{"formula": "In3GaAl4As8", "sg": "Cm", "xc": "r2SCAN meta-GGA", "a [angstrom]": 27.03, "cell length b [angstrom]": 4.121, "unit cell dimension c [angstrom]": 7.154}
{"formula": "KTaO3 (KTO)", "sg": "No. 221", "case": "silver-for-tantalum substitution, 12.5% Ag doping", "xc": "r2SCAN meta-GGA", "a [angstrom]": 3.996, "average distance from the impurity site to the 6 nearest atoms [angstrom]": 2.057, "relative change in volume per atom [%]": 0.446}